Computed values

compound & space group & case & theory & remark & result \\
\hline
amorphous SiO2 with 4.1 F per nm² & - & etch step (*O)3SiF + HCl(g) → (*O)2SiClF + *OH (HCl breaking the Si-O back bond), at the Si that starts bonded to F at 1.56, O at 1.61, O at 1.62 and O at 1.64 Å, whose 1.64 Å bond breaks, 1.45 nm² cell & r2SCAN+rVV10 & one patch of a glass that a learned potential made; one site of one small amorphous model; the surface is metastable, as it has a lower form; so low a frequency is only rough & TS imaginary frequency (lower bound) 183 1/cm \\
4H-SiC & - & defect pair of O substituting for C and S substituting for C, 4H polytype, charge +2, on the C site with 4 Si at 1.89 Å, atom: S with 4 Si at 2.17 to 2.46 Å and 1 O at 2.75 Å, part of the defect & HSE06 ΔSCF on r2SCAN geometries & such values missed their lab check, which had only other elements & S 2p core-level shift with respect to S_C in the +2 charge state -0.55 eV \\
gaseous OsO & - & name: osmium monoxide & binary-encounter-Bethe (BEB) theory on G0W0 levels//ωB97X-D3(BJ) & not checked against measurements; a ground state's spin is unsure; spin-contaminated; lacks the spin-orbit correction & electron collisional ionisation rate coefficient in a Maxwellian plasma with kT_e = 2 eV 5.6e-16 m³/s; electron collisional ionisation rate coefficient in a Maxwellian plasma with kT_e = 3 eV 3.5e-15 m³/s; electron collisional ionisation rate coefficient in a Maxwellian plasma with kT_e = 5 eV 1.7e-14 m³/s; electron collisional ionisation rate coefficient in a Maxwellian plasma with kT_e = 10 eV 7.1e-14 m³/s \\
gas-phase ligand exchange TiHCpCl2 + BH3 → TiH2CpCl + BH2Cl & - & - & collision-limit rate theory on PW6B95-D3(BJ)//ωB97X-D3(BJ) & not checked against measurements; no saddle was found, and the real rate may be far lower; the pair may be trapped as a complex & base-10 logarithm of an upper limit to the limiting high-pressure rate constant k$_{∞}$ in cm³ molecule⁻¹ s⁻¹ at 100 °C -21.3; base-10 logarithm of an upper limit to the limiting high-pressure rate constant k$_{∞}$ in cm³ molecule⁻¹ s⁻¹ at 200 °C -18.5; base-10 logarithm of an upper limit to the limiting high-pressure rate constant k$_{∞}$ in cm³ molecule⁻¹ s⁻¹ at 300 °C -16.7; base-10 logarithm of an upper limit to the limiting high-pressure rate constant k$_{∞}$ in cm³ molecule⁻¹ s⁻¹ at 400 °C -15.4 \\
TaN/o-Hf$_{0.5}$Zr$_{0.5}$O$_{2}$/TaN stack in short circuit ((001)-oriented Pca2_1 film, Ta-terminated (111) electrodes) & - & 8 cation planes thick, ordered alloy, rock-salt TaN strained to fit the film, abrupt single-domain model, polarization counted from cubic fluorite, with 1/2 F added for each outermost cation at its top interface, polarized toward the top interface & r2SCAN+rVV10 & not checked against measurements; an electrode reconstructed & internal electric field along the film normal (positive along the polarization) -1.3 MV/cm \\
InGaZnO4 & P2/m & Mg on Zn's site next to W on In's site, Ga and Zn ordered in rows, charge +2, spin 1/2, on the In site with 6 O at a mean 2.19 Å, about C1 symmetry, nucleus: Mg with 5 O at 1.95 to 2.18 Å, part of the defect, 3.6 Å from the atom with the most spin & DD-PBE0 on HSE06 geometries & sensitive to the k-mesh; the isotropic part lacks core polarization & isotropic part of the ²⁵Mg hyperfine tensor -0.15 MHz; ²⁵Mg axial hyperfine parameter b (A∥ = a + 2b) -0.09 MHz \\
clean GaN (10$\bar{1}$0) & - & reaction Al(CH3)3(g) → Al(CH3)2* + CH3* (dissociative adsorption; Al(CH3)2 goes to the N atom and CH3 to the Ga atom) at two top atoms that face each other across a trough (bare Ga and bare N), 1.32 nm² cell & RPBE//r2SCAN+rVV10 & r2SCAN+rVV10 missed its lab check on barriers & ΔE‡ (from the adsorbed state) 0.00 eV; transition state energy with respect to the isolated reactants -0.62 eV; E$_{a}$,rev 0.50 eV \\
hexagonal La$_{2}$O$_{3}$ & - & defect pair of Hf substituting for La and a missing O atom, charge -2, spin 3/2, on the O site with 4 La at a mean 2.39 Å, about C3v symmetry, nucleus: O with 4 La at 2.35 to 2.42 Å, 2.39 Å from the atom with the most spin, mean of 6 alike & DD-PBE0 on HSE06 geometries & the ground state is unsure & ¹⁷O isotropic hyperfine coupling constant -0.49 MHz; anisotropic part b of the ¹⁷O hyperfine interaction (A∥ = a$_{iso}$ + 2b) -0.71 MHz; ¹⁷O quadrupolar coupling constant C$_{Q}$ 0.64 MHz; integrated spin magnetization in the atom's Voronoi volume 0.051 electrons \\
gas-phase formation of Ti(OH)$_{2}$I$_{2}$ and HI from Ti(OH)I$_{3}$ and H$_{2}$O by protonolysis & - & - & PW6B95-D3(BJ)//ωB97X-D3(BJ) & the same calculation in ωB97M-V missed its lab check on transition metals' reaction enthalpies; a structure keeps a stray imaginary mode & 298 K reaction enthalpy 9.6 kJ/mol \\
In$_{2}$O$_{3}$ (amorphous) & - & In atom (bonded to 5 O; 3.13 Å from the defect) at an O vacancy holding one H (charge -1; as H on metal; the missing O was bonded to 4 In; nearest metals In at 1.9 Å, In at 2.2 Å, In at 2.4 Å, In at 2.4 Å and In at 3.4 Å) & r2SCAN & not checked against measurements; a learned potential made the glass; it may ionize in a larger cell; metals trap two of the electrons, and in HSE06 such forms are almost never as stable as charge +1; includes a lasting rearrangement of the glass; without the cell's charged background, about 0.2 eV higher per unit of positive charge; with the core hole its sign may differ & initial-state In 1s core-level binding energy shift relative to the In average in the defect-free film 0.19 eV; change in the atom's initial-state In 1s binding energy on introducing the defect 0.00 eV \\
Cl-terminated Si$_{0.5}$Ge$_{0.5}$(100)-(2×1) with one Cl per dimer atom & - & etch step Cl2(g) → Cl (held as an anion, near the surface but with no covalent bond to it) + Cl (on a further Ge and a further Si), with the surface's Ge-Si parted (the first reaction of Cl2 near the Si-Ge back bond of (*Ge)2(*GeCl)SiCl), near the site: one Ge that starts bonded to Si at 2.38, Ge at 2.44, Ge at 2.44 and Ge at 2.45 Å, 1.22 nm² cell & r2SCAN+rVV10 & not checked against measurements; one random arrangement of the alloy & adsorption energy E$_{ads}$ before reaction (negative = exothermic) -0.21 eV; reaction energy ΔE$_{r}$ (product relative to isolated reactants) -0.32 eV \\
rutile GeO$_{2}$ & P4$_{2}$/mnm & B in an interstitial position, charge +3, no free-carrier scattering, 1e20 defects/cm³, averaged over directions & PBEsol (partly with r2SCAN force constants) + T-matrix and Boltzmann transport & the same calculation in r2SCAN missed its lab check on dopants that give free carriers; the defect's scattering is probably a little low & κ$_{L}$ at 200 K 48.9 W/(m K); κ$_{L}$ at 400 K 24.7 W/(m K); κ$_{L}$ at 600 K 16.7 W/(m K) \\
amorphous In-Ga oxide (In:Ga = 1:5) & - & Ga atom (neighbours O at 1.86, 1.92, 1.93 and 2.15 Å; H at 1.54 Å; nearest metal Ga at 3.04 Å; 1.54 Å from the defect) at interstitial H (charge -1; as H on metal; nearest metals Ga at 1.5 Å, Ga at 2.3 Å, Ga at 2.9 Å, Ga at 3.3 Å and In at 3.4 Å) & r2SCAN & such values missed their lab check; a learned potential made the glass; usually not the lowest form at this charge & C_Q (e²qQ/h) of ⁷¹Ga -33.7 MHz; EFG asymmetry parameter η 0.37 \\
initially bare bixbyite Y2O3(111), after replacing 3.1 O per nm² by 2 Br each & - & reaction O(surface) + 2 HBr(g) → 2 Br(surface) + H2O(g), 1.94 nm² cell & RPA@PBEsol//r2SCAN+rVV10 & not checked against measurements; a rebuilt layer, which a real surface needn't reach & average ΔE of reaction over the coverage range from zero to the present coverage -3.08 eV \\
3C-GaP & - & Ga interstitial, net spin 1 μB at charge +2 and 0 μB at charge +1, in a metastable form at charge +1 & HSE06 + one-dimensional multiphonon theory & other routes probably dominate; such values missed their lab check badly, and real capture can be far faster & direct multiphonon-emission cross section for valence-band hole capture at 300 K, q = +1 2.6e-23 cm²; direct multiphonon-emission cross section for valence-band hole capture at 150 K, q = +1 1.4e-24 cm²; direct multiphonon-emission cross section for valence-band hole capture at 450 K, q = +1 2.2e-22 cm²; hole capture coefficient C$_{p}$ at 300 K by direct multiphonon capture, initial charge state +1 3.8e-16 cm³/s; apparent activation energy E$_{σ}$ for hole capture at charge +1, from the cross-section near 300 K 0.13 eV \\
amorphous In-Ga oxide (In:Ga = 1:2) & - & O atom (neighbours In at 2.12 Å (which has 5 O), In at 2.12 Å (6 O), Ga at 2.13 Å (5 O), In at 2.20 Å (6 O)), defect-free, quenched sample 5, 1 eV broadening, energy scale calibrated to ZnO's measured peak & r2SCAN with half a core hole & such values missed their lab check; a learned potential made the glass & O K-edge absorption threshold (taken at a cross-section of 0.25 Mb) 531.43 eV; center of mass of the O K-edge XAS spectrum between 528 and 548 eV 538.74 eV; O K-edge XAS peak position (1st of 4 peaks) 533.2 eV; O K-edge absorption peak energy (2nd of 4 peaks) 535.8 eV; O K-edge XANES peak position (peak 3 of 4) 537.5 eV; energy of the 4th of 4 peaks in the oxygen K-edge X-ray absorption spectrum 540.5 eV \\
vacant O site near the amorphous Al$_{2}$O$_{3}$/monolayer MoS$_{2}$ interface & - & 6.2 Å into the amorphous Al2O3 from interface 1, at a site bonded to 3 Al & HSE06+D3(BJ) & one site in one model; one charge is only metastable; a nearby site is lower; a lower state of another sort isn't counted; includes a wider rearrangement of the stack; not converged with the cell's size; a lower structure may be missing; this method missed its lab check; includes rebonding & mass-weighted atomic displacement on charge capture or emission, ΔQ (+2/0) 18.9 amu^½ Å \\
gas–solid reaction TiI₄(g) + Si₂Cl₆(g) + 5 H₂(g) -> TiSi₂(s) + 6 HCl(g) + 4 HI(g) & - & - & rev-vdW-DF2 & this method missed its lab check, putting depositions too far uphill & electronic contribution to the reaction energy 7.15 eV; free energy of reaction, ΔG$_{r}$, at 200 °C and a partial pressure of 1 bar for each gas 4.89 eV; free energy of reaction, ΔG$_{r}$, at 300 °C and a partial pressure of 1 bar for each gas 4.44 eV; free energy of reaction, ΔG$_{r}$, at 400 °C and a partial pressure of 1 bar for each gas 4.01 eV \\
monoclinic HfO$_{2}$ & - & defect pair of C substituting for O and Lu substituting for Hf, charge +2, spin 1/2, on the O site with 3 Hf at a mean 2.08 Å, about C1 symmetry, nucleus: O with 1 C at 1.37 Å, 1 Hf at 2.13 Å and 1 Lu at 2.28 Å, 1.37 Å from the atom with the most spin & PBEsol on HSE06 geometries & - & ¹⁷O isotropic hyperfine coupling constant -5.84 MHz; anisotropic part b of the ¹⁷O hyperfine interaction (A∥ = a$_{iso}$ + 2b) -20.9 MHz; ¹⁷O quadrupolar coupling constant C$_{Q}$ -7.07 MHz; integrated spin magnetization in the atom's Voronoi volume 0.128 electrons \\
Ru & Fm$\bar{3}$m & in biaxial tension in (110), equal strains in the plane, free along its normal & r2SCAN & past the first instability in r2SCAN & interatomic distance of the Ru-Ru neighbours stretched most by the load at 4% biaxial strain 2.783 Å; interatomic distance of the Ru-Ru neighbours stretched most by the load at 6% biaxial strain 2.837 Å; interatomic distance of the Ru-Ru neighbours stretched most by the load at 8% biaxial strain 2.890 Å; interatomic distance of the Ru-Ru neighbours stretched most by the load at 10% biaxial strain 2.944 Å; interatomic distance of the Ru-Ru neighbours stretched most by the load at 12% biaxial strain 2.997 Å; interatomic distance of the Ru-Ru neighbours stretched most by the load at 14% biaxial strain 3.051 Å \\
InAlP$_{2}$ (P-4m2) doped with germanium to 6.8×10²⁰ cm⁻³ (6.25% of the aluminum sites) & - & ordered alloy, periodic array of neutral dopants, at the undoped r2SCAN lattice, no spin-orbit coupling & TASK on r2SCAN geometries & not checked against measurements & folding-corrected conduction band slope dE/dk relative to the undoped band's, at the energy one electron per dopant would fill up to 0.99; retained spectral weight (unfolded conduction band, at the level for 1 electron/dopant) 97 %; Ge-derived fraction of the conduction band (CB) at the nominal Fermi level for one electron per impurity 5.5 %; fraction of the conduction band on the replaced host atom prior to doping, at the filling level for one electron per dopant 1.0 % \\
molybdenum at the coincidence-lattice interface between the (111) face of Cu and the (0001) face of Ru & - & one solute atom per 0.72 nm², matched at 13:12 surface cells, rotated by 16.1°, Ru strained by -2.7% and -2.7% & RPBE & the same calculation in r2SCAN missed its lab check; an idealized interface, with no sites tried inside the Ru; the conductor would break within itself first & Rice-Wang embrittlement energy per solute atom, signed negative for embrittlers and positive for cohesion enhancers, solute ending up on the Cu fracture surface 1.10 eV \\
TiN(001)–amorphous SiO$_{2}$–TiN(001) junction with O added at an areal density of 1.7 nm⁻² & - & N atom (bonded to 6 Ti at 2.02 to 2.15 Å; 3.0 Å from the defect's centre; 4.2 Å into the electrode from the electrode's other outer plane) at O on N's site (4.2 Å into the electrode from the electrode's outer plane) in a stack & LAK ΔSCF on r2SCAN geometries & atoms' shifts narrowly missed their lab check; one small model of the interface & N 1s chemical shift relative to the same atom in the absence of the defect 0.09 eV \\
rutile TiO2 & P42/mnm & Ga on Ti's site next to a vacancy of O, charge 0, spin 1/2, about C1 symmetry, nucleus: O with 3 Ti at 1.86 to 2.01 Å, 2.01 Å from the atom with the most spin & DD-PBE0 on HSE06 geometries & the defect's images may have set the spin's place; the sign means little, as η is near 1 & ¹⁷O quadrupolar coupling constant C$_{Q}$ -1.18 MHz \\